First-principles data

| Formula | Space group | Case | Functional | Remark | Result |
|---|---|---|---|---|---|
| PtSeTe | P3m1 | neutral Se vacancy (site 4 of 5), 45-atom cell, from the pure elements | rVV10 | - | E_form 1.63 eV |
| Pt2CuAl intermetallic | Pmmm, no. 47 | - | HISS | - | DOS near E_F (about ±0.4 eV) 0.183 states/eV per atom |
| Cu2ZnTiS4 (copper zinc titanium sulfide) | Pmn21, no. 31 | - | r2SCAN | - | median of the energy distribution of optical transitions 2.932 eV |
| Y5S6 (yttrium sulfide) | C2/m, no. 12 | (0 1 0)-oriented surface, 5.8 Å thin film | HSE06 | doubtful: it includes the strain energy of another functional's geometry | surface energy σ 1.48 J m⁻² |